Calculated properties

Task: estimate the HSE06 result for LaSiZn (P-6m2).
Answer: density of states within about 0.2 eV of the Fermi energy 0.510 states/eV per atom and Fermi velocity averaged over the Fermi surface 4.572 10⁵ m/s

Task: estimate the r²SCAN result for Ga2MgNb (P4/mmm).
Answer: density of states within about 0.2 eV of the Fermi energy 0.450 states/eV per atom, Fermi velocity averaged over the Fermi surface 5.957 10⁵ m/s, direction-averaged Drude plasma frequency 5.792 eV, ħω_p,ab 5.572 eV, Drude plasma frequency for light polarized along c 6.208 eV and orientation-averaged ρλ product 11.00 10⁻¹⁶ Ω m²

Q: What does HISS give for InSb (indium antimonide) (P4/nmm)?
A: The density of states within about 0.2 eV of the Fermi energy is 0.167 states/eV per atom.

Task: estimate the r²SCAN+SOC result for CdPtSn2O6 (Cmmm) (+1.5% uniaxial strain along [001]).
Answer: density of states within about 0.2 eV of the Fermi energy 0.068 states/eV per atom